second transition state in the aqueous cleavage of the Ge-Cl bond of Ge(OH)3-Cl by H3PO4, 3 further explicit waters, etchant at 1 mol/L, associative path; at this point: H transfer / B3LYP-D4/C-PCM / Ge–Cl distance to the leaving group: 2.398 Å / imaginary frequency magnitude: 477 cm⁻¹
gaseous GeCl2(C2H4), name: dichloro(ethylene)germanium / ωB97X-D3(BJ) / distance between the central Ge atom and a coordinating Cl atom: 2.203 Å / shortest Ge–C bond length (central atom to ligand): 2.755 Å / longest Ge–C distance from the central atom to a ligand: 2.871 Å / smallest C2H4-Ge-Cl angle: 87 degrees / largest C2H4-Ge-Cl angle: 92 degrees / angle between two Ge–Cl bonds: 99 deg